DFT results

Cu2SO4 (Fddd) by r2SCAN+rVV10 => nearest neighbours (S–O) 1.48 Å, nearest neighbours (Cu–O) 1.90 Å
Nb3N2 (R-3c) by r2SCAN => nearest neighbours (Nb–N) 2.14 Å
Ce3AgSiS7 (P63) by r2SCAN => nearest neighbours (Si–S) 2.11 Å, nearest neighbours (Ag–S) 2.44 Å, nearest neighbours (Ce–S) 2.90 Å
Y2AlVO6 (P21/c) by r2SCAN+U => nearest neighbours (Al–O) 1.90 Å, nearest neighbours (V–O) 1.99 Å, nearest neighbours (Y–O) 2.25 Å
BaBi2O5 (Cmcm) by r2SCAN => nearest neighbours (Bi–O) 2.15 Å, nearest neighbours (Ba–O) 2.71 Å
CuNiP2O7 (C2) by r2SCAN+U => nearest neighbours (P–O) 1.50 Å, nearest neighbours (Ni–O) 1.97 Å, nearest neighbours (Cu–O) 1.99 Å
kesterite Ag2ZnGeS4 (I-4) by r2SCAN => nearest neighbours (Ge–S) 2.23 Å, nearest neighbours (Zn–S) 2.33 Å, nearest neighbours (Ag–S) 2.54 Å
V4O9 (Pnma) by r2SCAN+U => nearest neighbours (V–O) 1.58 Å
AsTeS2 (P1) by r2SCAN+rVV10 => nearest neighbours (As–S) 2.27 Å, nearest neighbours (Te–S) 2.40 Å
K2S2O7 (C2/c) by r2SCAN => nearest neighbours (S–O) 1.44 Å, nearest neighbours (K–O) 2.71 Å
Bi2(CO3)3 (I213) by r2SCAN => nearest neighbours (C–O) 1.27 Å, nearest neighbours (Bi–O) 2.43 Å
IrSbS (Pca21) by r2SCAN => nearest neighbours (Ir–S) 2.44 Å, nearest neighbours (Sb–S) 2.50 Å
SrNi5P3 (Cmcm) by r2SCAN => nearest neighbours (Ni–P) 2.17 Å, nearest neighbours (Sr–P) 3.09 Å
ThOTe (P4/nmm) by r2SCAN+rVV10 => nearest neighbours (Th–O) 2.43 Å, nearest neighbours (Th–Te) 3.28 Å
CaAl2S4 (Fddd) by r2SCAN => nearest neighbours (Al–S) 2.23 Å, nearest neighbours (Ca–S) 3.01 Å
MgVF4 (Cmmm) by r2SCAN+U => nearest neighbours (Mg–F) 1.97 Å, nearest neighbours (V–F) 2.08 Å